First-principles data

orthorhombic Ba8Cu3In4N5 (Immm, no. 71) was studied in r²SCAN+rVV10, where its Drude plasma frequency equals 2.24 eV, its RMS Fermi velocity equals 4.34 ×10⁵ m/s, its ρ·λ equals 52.7 ×10⁻¹⁶ Ω m², its minimum unscreened plasma frequency equals 0.63 eV, its largest principal plasma frequency equals 3.70 eV and its ρλ product along the best axis equals 22.1 ×10⁻¹⁶ Ω m².
Within r2SCAN meta-GGA, monoclinic MnNi4Si (C2/m, no. 12) is found to have a Drude plasma frequency of 3.12 eV, an RMS Fermi velocity of 2.94 ×10⁵ m/s, a ρ·λ of 16.3 ×10⁻¹⁶ Ω m², a minimum unscreened plasma frequency of 2.32 eV, a largest principal plasma frequency of 3.55 eV and a ρλ product along the best axis of 12.7 ×10⁻¹⁶ Ω m².
Within r2SCAN meta-GGA, tetragonal NbRh2Pd (P4/mmm, no. 123) is found to have a Drude plasma frequency of 4.64 eV, an RMS Fermi velocity of 3.76 ×10⁵ m/s, a ρ·λ of 9.84 ×10⁻¹⁶ Ω m², a minimum unscreened plasma frequency of 4.56 eV, a largest principal plasma frequency of 4.68 eV and a ρλ product along the best axis of 9.49 ×10⁻¹⁶ Ω m².
tetragonal SrCa2 (P4/nmm, no. 129) was studied in r2SCAN meta-GGA, where its Drude plasma frequency equals 3.46 eV, its RMS Fermi velocity equals 4.36 ×10⁵ m/s, its ρ·λ equals 19.9 ×10⁻¹⁶ Ω m², its minimum unscreened plasma frequency equals 3.29 eV, its largest principal plasma frequency equals 3.55 eV and its ρλ product along the best axis equals 19.2 ×10⁻¹⁶ Ω m².
tetragonal Sn5AsTe4 (I4, no. 79) was studied in r²SCAN+rVV10, where its Drude plasma frequency equals 4.06 eV, its RMS Fermi velocity equals 7.32 ×10⁵ m/s, its ρ·λ equals 23.6 ×10⁻¹⁶ Ω m², its minimum unscreened plasma frequency equals 3.44 eV, its largest principal plasma frequency equals 4.34 eV and its ρλ product along the best axis equals 20.8 ×10⁻¹⁶ Ω m².
Within r2SCAN meta-GGA, GdCo9Si2 (I41/amd) is found to have a Drude plasma frequency of 2.35 eV, an RMS Fermi velocity of 1.95 ×10⁵ m/s, a ρ·λ of 22.7 ×10⁻¹⁶ Ω m², a minimum unscreened plasma frequency of 2.32 eV, a largest principal plasma frequency of 2.40 eV and a ρλ product along the best axis of 21.9 ×10⁻¹⁶ Ω m².
cubic Y3Co4Al4 (I-43m, no. 217) was studied in r2SCAN meta-GGA, where its Drude plasma frequency equals 1.85 eV, its RMS Fermi velocity equals 1.80 ×10⁵ m/s and its ρ·λ equals 28.3 ×10⁻¹⁶ Ω m².
Within r2SCAN meta-GGA, ZrAl3-type Pd3Tl is found to have a Drude plasma frequency of 2.65 eV, an RMS Fermi velocity of 5.10 ×10⁵ m/s, a ρ·λ of 39.2 ×10⁻¹⁶ Ω m², a minimum unscreened plasma frequency of 2.56 eV, a largest principal plasma frequency of 2.69 eV and a ρλ product along the best axis of 37.4 ×10⁻¹⁶ Ω m².
Within r²SCAN+U, Cs3Mo6O2(PO4)2(P2O7)4 (P-1) is found to have a Drude plasma frequency of 0.59 eV, an RMS Fermi velocity of 1.79 ×10⁵ m/s, a ρ·λ of 254 ×10⁻¹⁶ Ω m², a minimum unscreened plasma frequency of 0.06 eV, a largest principal plasma frequency of 1.02 eV and a ρλ product along the best axis of 85.3 ×10⁻¹⁶ Ω m².
Within r2SCAN meta-GGA, hexagonal LaPt2Au3 (P6/mmm, no. 191) is found to have a Drude plasma frequency of 3.63 eV, an RMS Fermi velocity of 6.83 ×10⁵ m/s, a ρ·λ of 27.2 ×10⁻¹⁶ Ω m², a minimum unscreened plasma frequency of 3.13 eV, a largest principal plasma frequency of 4.46 eV and a ρλ product along the best axis of 19.2 ×10⁻¹⁶ Ω m².
hexagonal V12P7 (P-6, no. 174) was studied in r2SCAN meta-GGA, where its Drude plasma frequency equals 1.34 eV, its RMS Fermi velocity equals 1.29 ×10⁵ m/s, its ρ·λ equals 39.7 ×10⁻¹⁶ Ω m², its minimum unscreened plasma frequency equals 1.09 eV, its largest principal plasma frequency equals 1.72 eV and its ρλ product along the best axis equals 26.1 ×10⁻¹⁶ Ω m².
Y3Ni2In4 (P-6) was studied in r2SCAN meta-GGA, where its Drude plasma frequency equals 3.04 eV, its RMS Fermi velocity equals 4.75 ×10⁵ m/s, its ρ·λ equals 26.1 ×10⁻¹⁶ Ω m², its minimum unscreened plasma frequency equals 1.60 eV, its largest principal plasma frequency equals 4.76 eV and its ρλ product along the best axis equals 11.1 ×10⁻¹⁶ Ω m².
tetragonal Zr5Rh4Cu (P4/mmm, no. 123) was studied in r2SCAN meta-GGA, where its Drude plasma frequency equals 5.02 eV, its RMS Fermi velocity equals 4.33 ×10⁵ m/s, its ρ·λ equals 9.22 ×10⁻¹⁶ Ω m², its minimum unscreened plasma frequency equals 3.33 eV, its largest principal plasma frequency equals 5.68 eV and its ρλ product along the best axis equals 7.18 ×10⁻¹⁶ Ω m².
Within r2SCAN meta-GGA, rhombohedral Ca2MgNi9 (R-3m, no. 166) is found to have a Drude plasma frequency of 3.23 eV, an RMS Fermi velocity of 2.82 ×10⁵ m/s, a ρ·λ of 15.1 ×10⁻¹⁶ Ω m², a minimum unscreened plasma frequency of 2.62 eV, a largest principal plasma frequency of 3.49 eV and a ρλ product along the best axis of 13.1 ×10⁻¹⁶ Ω m².
Sr3Pd6PtB2 (R-3m) was studied in r2SCAN meta-GGA, where its Drude plasma frequency equals 2.68 eV, its RMS Fermi velocity equals 4.78 ×10⁵ m/s, its ρ·λ equals 34.9 ×10⁻¹⁶ Ω m², its minimum unscreened plasma frequency equals 2.14 eV, its largest principal plasma frequency equals 3.53 eV and its ρλ product along the best axis equals 22.0 ×10⁻¹⁶ Ω m².
Within r2SCAN meta-GGA, hexagonal Zr6RuBi2 (P-62m, no. 189) is found to have a Drude plasma frequency of 2.93 eV, an RMS Fermi velocity of 2.90 ×10⁵ m/s, a ρ·λ of 18.2 ×10⁻¹⁶ Ω m², a minimum unscreened plasma frequency of 1.83 eV, a largest principal plasma frequency of 4.36 eV and a ρλ product along the best axis of 8.77 ×10⁻¹⁶ Ω m².
Sc2Ir3Si5 (Ibam) was studied in r2SCAN meta-GGA, where its Drude plasma frequency equals 2.47 eV, its RMS Fermi velocity equals 3.31 ×10⁵ m/s, its ρ·λ equals 28.5 ×10⁻¹⁶ Ω m², its minimum unscreened plasma frequency equals 2.27 eV, its largest principal plasma frequency equals 2.77 eV and its ρλ product along the best axis equals 24.5 ×10⁻¹⁶ Ω m².
Within r2SCAN meta-GGA, orthorhombic ErZn3 (Pnma, no. 62) is found to have a Drude plasma frequency of 3.87 eV, an RMS Fermi velocity of 5.05 ×10⁵ m/s, a ρ·λ of 17.5 ×10⁻¹⁶ Ω m², a minimum unscreened plasma frequency of 3.26 eV, a largest principal plasma frequency of 4.44 eV and a ρλ product along the best axis of 13.3 ×10⁻¹⁶ Ω m².
TlBa3I2 (Immm) was studied in r²SCAN+rVV10, where its Drude plasma frequency equals 1.97 eV, its RMS Fermi velocity equals 3.51 ×10⁵ m/s, its ρ·λ equals 48.9 ×10⁻¹⁶ Ω m², its minimum unscreened plasma frequency equals 1.14 eV, its largest principal plasma frequency equals 2.91 eV and its ρλ product along the best axis equals 25.6 ×10⁻¹⁶ Ω m².
Within r2SCAN meta-GGA, orthorhombic MgPdRh2O6 (Cmmm, no. 65) is found to have a Drude plasma frequency of 1.72 eV, an RMS Fermi velocity of 1.79 ×10⁵ m/s, a ρ·λ of 33.9 ×10⁻¹⁶ Ω m², a minimum unscreened plasma frequency of 1.14 eV, a largest principal plasma frequency of 2.31 eV and a ρλ product along the best axis of 22.4 ×10⁻¹⁶ Ω m².
Within r2SCAN meta-GGA, monoclinic Ca8PtZn2 (C2/m, no. 12) is found to have a Drude plasma frequency of 2.67 eV, an RMS Fermi velocity of 2.85 ×10⁵ m/s, a ρ·λ of 21.8 ×10⁻¹⁶ Ω m², a minimum unscreened plasma frequency of 2.52 eV, a largest principal plasma frequency of 2.83 eV and a ρλ product along the best axis of 18.9 ×10⁻¹⁶ Ω m².
Within r²SCAN+rVV10, orthorhombic Rb3Np2S7 (Cmmm, no. 65) is found to have a Drude plasma frequency of 1.28 eV, an RMS Fermi velocity of 3.50 ×10⁵ m/s, a ρ·λ of 114 ×10⁻¹⁶ Ω m², a minimum unscreened plasma frequency of 0.06 eV, a largest principal plasma frequency of 2.02 eV and a ρλ product along the best axis of 46.2 ×10⁻¹⁶ Ω m².
Within r2SCAN meta-GGA, tetragonal Ru2AlAs (P4/mmm, no. 123) is found to have a Drude plasma frequency of 5.55 eV, an RMS Fermi velocity of 8.07 ×10⁵ m/s, a ρ·λ of 13.5 ×10⁻¹⁶ Ω m², a minimum unscreened plasma frequency of 5.40 eV, a largest principal plasma frequency of 5.85 eV and a ρλ product along the best axis of 12.9 ×10⁻¹⁶ Ω m².
tetragonal La2ScCu3Ge4 (P-4m2, no. 115) was studied in r2SCAN meta-GGA, where its Drude plasma frequency equals 2.30 eV, its RMS Fermi velocity equals 5.00 ×10⁵ m/s, its ρ·λ equals 55.6 ×10⁻¹⁶ Ω m², its minimum unscreened plasma frequency equals 0.90 eV, its largest principal plasma frequency equals 2.74 eV and its ρλ product along the best axis equals 41.7 ×10⁻¹⁶ Ω m².
tetragonal W2Cr (I4/mmm, no. 139) was studied in r2SCAN meta-GGA, where its Drude plasma frequency equals 6.52 eV, its RMS Fermi velocity equals 7.15 ×10⁵ m/s, its ρ·λ equals 8.73 ×10⁻¹⁶ Ω m², its minimum unscreened plasma frequency equals 6.43 eV, its largest principal plasma frequency equals 6.70 eV and its ρλ product along the best axis equals 7.90 ×10⁻¹⁶ Ω m².
Within r2SCAN meta-GGA, hexagonal Ti4SnN2Se (P-6m2, no. 187) is found to have a Drude plasma frequency of 4.25 eV, an RMS Fermi velocity of 4.37 ×10⁵ m/s, a ρ·λ of 13.4 ×10⁻¹⁶ Ω m², a minimum unscreened plasma frequency of 2.74 eV, a largest principal plasma frequency of 4.83 eV and a ρλ product along the best axis of 10.3 ×10⁻¹⁶ Ω m².
Within r²SCAN+rVV10, RuIBr2 (Amm2) is found to have a Drude plasma frequency of 0.67 eV, an RMS Fermi velocity of 1.21 ×10⁵ m/s, a ρ·λ of 174 ×10⁻¹⁶ Ω m², a minimum unscreened plasma frequency of 0.59 eV, a largest principal plasma frequency of 0.78 eV and a ρλ product along the best axis of 157 ×10⁻¹⁶ Ω m².
Within r2SCAN meta-GGA, HfZr4Cu (P4/mmm) is found to have a Drude plasma frequency of 3.78 eV, an RMS Fermi velocity of 3.23 ×10⁵ m/s, a ρ·λ of 12.3 ×10⁻¹⁶ Ω m², a minimum unscreened plasma frequency of 2.97 eV, a largest principal plasma frequency of 4.13 eV and a ρλ product along the best axis of 10.1 ×10⁻¹⁶ Ω m².
orthorhombic Nb12IrGa3 (Pmmm, no. 47) was studied in r2SCAN meta-GGA, where its Drude plasma frequency equals 2.93 eV, its RMS Fermi velocity equals 2.42 ×10⁵ m/s, its ρ·λ equals 15.1 ×10⁻¹⁶ Ω m², its minimum unscreened plasma frequency equals 2.63 eV, its largest principal plasma frequency equals 3.29 eV and its ρλ product along the best axis equals 13.0 ×10⁻¹⁶ Ω m².
CaCu3Mn2Ru2O12 (C2/m) was studied in r²SCAN+U, where its Drude plasma frequency equals 1.59 eV, its RMS Fermi velocity equals 2.61 ×10⁵ m/s, its ρ·λ equals 54.9 ×10⁻¹⁶ Ω m², its minimum unscreened plasma frequency equals 1.16 eV, its largest principal plasma frequency equals 1.87 eV and its ρλ product along the best axis equals 42.3 ×10⁻¹⁶ Ω m².
Within r2SCAN meta-GGA, tetragonal Pt2VAl (P4/mmm, no. 123) is found to have a Drude plasma frequency of 3.54 eV, an RMS Fermi velocity of 4.48 ×10⁵ m/s, a ρ·λ of 20.4 ×10⁻¹⁶ Ω m², a minimum unscreened plasma frequency of 2.76 eV, a largest principal plasma frequency of 4.73 eV and a ρλ product along the best axis of 13.4 ×10⁻¹⁶ Ω m².
hexagonal MgZrAu (P63/mmc, no. 194) was studied in r2SCAN meta-GGA, where its Drude plasma frequency equals 3.96 eV, its RMS Fermi velocity equals 4.51 ×10⁵ m/s, its ρ·λ equals 15.5 ×10⁻¹⁶ Ω m², its minimum unscreened plasma frequency equals 3.27 eV, its largest principal plasma frequency equals 5.07 eV and its ρλ product along the best axis equals 10.5 ×10⁻¹⁶ Ω m².